Computed values

HSEsol+SOC predicts that AgPt in No. 123 (1/1 SL) has a theoretical band gap of 0.00 eV.